Computed values

1. GaNH3F3 homobilayer: r²SCAN+rVV10 interlayer gap d_gap (nucleus to nucleus) 1.54 Å
2. tetragonal TiAl3 (001)/spinel ZnRh2O4 (100): r²SCAN+rVV10 with HSE06 band edges (remark: this method failed a lab check: a barrier's change between two metals on one substrate) Schottky barrier Φ_n 1.34 eV, Schottky barrier Φ_p 1.59 eV
3. V6C5 (space group P3112): r²SCAN bulk modulus 251 GPa
4. tetragonal TiSb2 (110)/hexagonal AlN (11-20): r²SCAN+rVV10 with HSE06 band edges (remark: this method failed a lab check: a barrier's change between two metals on one substrate) Schottky barrier Φ_n 2.64 eV, Schottky barrier Φ_p 3.00 eV